First-principles data

DFT-r2SCAN run on amorphous InGaO_x (In/Ga = 2/1), O atom (bonded to 2 In and 2 Ga; 3.88 Å from the defect) at an O vacancy (charge 0; the missing O was bonded to 4 In; nearest metals In at 1.8 Å, In at 1.9 Å, In at 2.4 Å, In at 2.5 Å and Ga at 3.5 Å) (remark: not checked against measurements; a learned potential made the glass; with the core hole its sign may differ) finished: initial-state oxygen 1s core-electron binding energy minus its mean value in the film without defects = 0.01 eV, initial-state O 1s core-level shift (CLS) from the same atom's binding energy in the pristine structure = 0.08 eV
DFT-r2SCAN run on amorphous In-Ga oxide (In:Ga = 1:5), O atom (bonded to 1 In and 2 Ga; 2.55 Å from the defect) at an O vacancy with one H 2.2 Å away (charge -1; as H on metal; the missing O was bonded to 3 Ga; the metals nearest to the vacant site are Ga at 1.5 Å, Ga at 1.6 Å, Ga at 2.2 Å, In at 3.2 Å and Ga at 3.4 Å) (remark: not checked against measurements; a learned potential made the glass; metals trap two of the electrons, and in HSE06 such forms are almost never as stable as charge +1; without the cell's charged background, about 0.2 eV higher per unit of positive charge; with the core hole its sign may differ) finished: initial-state oxygen 1s core-electron binding energy minus its mean value in the film without defects = -0.28 eV, initial-state O 1s core-level shift (CLS) from the same atom's binding energy in the pristine structure = -0.30 eV
DFT-r2SCAN run on a-InGaZnO (In:Ga:Zn = 2:3:1), O atom (bonded to 1 In and 2 Ga; 2.77 Å from the defect) at an O vacancy with one H 2.9 Å away (charge -1; as H on metal; the missing O was bonded to 1 In and 2 Ga; the metals nearest to the vacant site are Ga at 1.4 Å, Ga at 1.6 Å, In at 2.2 Å, Ga at 2.8 Å and Ga at 3.5 Å) (remark: not checked against measurements; a learned potential made the glass; metals trap two of the electrons, and in HSE06 such forms are almost never as stable as charge +1; without the cell's charged background, about 0.2 eV higher per unit of positive charge; with the core hole its sign may differ) finished: initial-state oxygen 1s core-electron binding energy minus its mean value in the film without defects = 0.24 eV, initial-state O 1s core-level shift (CLS) from the same atom's binding energy in the pristine structure = 0.16 eV
DFT-r2SCAN run on amorphous InZnO_x (In/Zn = 2/1), O atom (bonded to 4 Zn; 2.60 Å from the defect) at an O vacancy holding two H (charge 0; as two H on metals; the missing O was bonded to 2 In and 2 Zn; nearest metals Zn at 2.1 Å, In at 2.3 Å, In at 2.5 Å, In at 3.0 Å and Zn at 3.3 Å) (remark: not checked against measurements; a learned potential made the glass; includes a lasting rearrangement of the glass; with the core hole its sign may differ) finished: initial-state oxygen 1s core-electron binding energy minus its mean value in the film without defects = 0.27 eV, initial-state O 1s core-level shift (CLS) from the same atom's binding energy in the pristine structure = 0.32 eV
DFT-r2SCAN run on amorphous InGaO_x (In/Ga = 1/2), O atom (bonded to 1 In and 2 Ga; 3.91 Å from the defect) at interstitial H (charge +1; as a hydroxyl; nearest metals Ga at 2.5 Å, Ga at 2.6 Å, Ga at 2.8 Å, Ga at 2.9 Å and In at 3.1 Å) (remark: not checked against measurements; a learned potential made the glass; includes a lasting rearrangement of the glass; without the cell's charged background, about 0.2 eV higher per unit of positive charge; with the core hole its sign may differ) finished: initial-state oxygen 1s core-electron binding energy minus its mean value in the film without defects = 0.24 eV, initial-state O 1s core-level shift (CLS) from the same atom's binding energy in the pristine structure = 0.02 eV
DFT-r2SCAN run on amorphous GaZnO_x (Ga/Zn = 1/2), O atom (bonded to 1 Ga and 2 Zn; 3.04 Å from the defect) at an O vacancy (charge 0; the missing O was bonded to 1 Ga and 2 Zn; nearest metals Zn at 1.6 Å, Zn at 1.6 Å, Ga at 1.6 Å, Zn at 3.3 Å and Zn at 3.4 Å) (remark: not checked against measurements; a learned potential made the glass; with the core hole its sign may differ) finished: initial-state oxygen 1s core-electron binding energy minus its mean value in the film without defects = 0.03 eV, initial-state O 1s core-level shift (CLS) from the same atom's binding energy in the pristine structure = -0.07 eV
DFT-r2SCAN run on a-InGaZnO (In:Ga:Zn = 5:1:3), O atom (bonded to 2 Ga and 2 Zn; 3.86 Å from the defect) at interstitial H (charge +1; as a hydroxyl; nearest metals Zn at 2.3 Å, Zn at 2.4 Å, Zn at 2.6 Å, In at 2.8 Å and Zn at 3.0 Å) (remark: not checked against measurements; a learned potential made the glass; without the cell's charged background, about 0.2 eV higher per unit of positive charge; with the core hole its sign may differ) finished: initial-state oxygen 1s core-electron binding energy minus its mean value in the film without defects = 0.39 eV, initial-state O 1s core-level shift (CLS) from the same atom's binding energy in the pristine structure = -0.01 eV
DFT-r2SCAN run on a-InGaZnO (In:Ga:Zn = 3:1:1), O atom (bonded to 2 In and 2 Zn; 3.26 Å from the defect) at an O vacancy holding one H (charge +1; as H on metal; the missing O was bonded to 2 In, 1 Ga and 1 Zn; nearest metals Ga at 1.8 Å, Zn at 2.3 Å, In at 2.6 Å, In at 2.9 Å and In at 3.1 Å) (remark: not checked against measurements; a learned potential made the glass; without the cell's charged background, about 0.2 eV higher per unit of positive charge; with the core hole its sign may differ) finished: initial-state oxygen 1s core-electron binding energy minus its mean value in the film without defects = 0.28 eV, initial-state O 1s core-level shift (CLS) from the same atom's binding energy in the pristine structure = 0.22 eV
DFT-r2SCAN run on amorphous GaZnO_x (Ga/Zn = 1/5), O atom (of a hydroxyl; neighbours Zn at 1.99 Å (which has 4 O), Zn at 1.99 Å (4 O), Zn at 2.03 Å (4 O); H at 0.966 Å; 0.97 Å from the defect) at an O vacancy holding two H (charge +2; as one H on metal and a hydroxyl; the missing O was bonded to 2 Ga and 1 Zn; nearest metals Ga at 1.7 Å, Zn at 2.0 Å, Ga at 2.9 Å, Zn at 3.0 Å and Ga at 3.3 Å) (remark: not checked against measurements; a learned potential made the glass; without the cell's charged background, about 0.2 eV higher per unit of positive charge; with the core hole its sign may differ) finished: initial-state oxygen 1s core-electron binding energy minus its mean value in the film without defects = 1.22 eV, initial-state O 1s core-level shift (CLS) from the same atom's binding energy in the pristine structure = 2.08 eV
DFT-r2SCAN run on amorphous InGaZnO4 (cooled at 3 K/ps), O atom (bonded to 2 Ga and 1 Zn; 2.50 Å from the defect) at an O vacancy holding one H (charge -1; as H on metal; the missing O was bonded to 3 Ga; nearest metals Ga at 1.7 Å, Ga at 2.0 Å, Ga at 2.2 Å, Ga at 3.0 Å and Zn at 3.3 Å) (remark: not checked against measurements; a learned potential made the glass; metals trap two of the electrons, and in HSE06 such forms are almost never as stable as charge +1; without the cell's charged background, about 0.2 eV higher per unit of positive charge; with the core hole its sign may differ) finished: initial-state oxygen 1s core-electron binding energy minus its mean value in the film without defects = 0.10 eV, initial-state O 1s core-level shift (CLS) from the same atom's binding energy in the pristine structure = -0.14 eV
DFT-r2SCAN run on amorphous InZnO_x (In/Zn = 1/2), O atom (bonded to 1 In and 3 Zn; 3.26 Å from the defect) at an O vacancy (charge +2; the missing O was bonded to 2 In and 2 Zn; nearest metals In at 2.4 Å, In at 2.4 Å, Zn at 2.5 Å, Zn at 2.5 Å and Zn at 2.8 Å) (remark: not checked against measurements; a learned potential made the glass; includes a lasting rearrangement of the glass; without the cell's charged background, about 0.2 eV higher per unit of positive charge; with the core hole its sign may differ) finished: initial-state oxygen 1s core-electron binding energy minus its mean value in the film without defects = 0.00 eV, initial-state O 1s core-level shift (CLS) from the same atom's binding energy in the pristine structure = 0.14 eV
DFT-r2SCAN run on amorphous GaZnO_x (Ga/Zn = 5/1), O atom (bonded to 3 Ga and 1 Zn; 3.74 Å from the defect) at interstitial H (charge -1; as H on metal; nearest metals Zn at 1.7 Å, Ga at 1.7 Å, Zn at 2.5 Å, Ga at 2.9 Å and Ga at 3.1 Å) (remark: not checked against measurements; a learned potential made the glass; usually not the lowest form at this charge; without the cell's charged background, about 0.2 eV higher per unit of positive charge; with the core hole its sign may differ) finished: initial-state oxygen 1s core-electron binding energy minus its mean value in the film without defects = 0.13 eV, initial-state O 1s core-level shift (CLS) from the same atom's binding energy in the pristine structure = -0.29 eV